First-principles data

At the HSE06 level, tetragonal Nb<sub>4</sub>Mn<sub>2</sub>Ir<sub>4</sub>NiPtAl<sub>4</sub> in I-42m shows a calculated energy gap of 0.0 eV.